substitutional gallium on an nickel site in a-Ni₅₅W₄₅, mean value over the sites sampled / RPBE on r2SCAN geometries (remark: not checked against measurements; a learned potential made the glass; some hops end in hardly any well; only 2 sites gave a value; sites were chosen for an easy hop of the host's atom) / migration energy for exchange with a neighbouring Ni vacancy 0.80 eV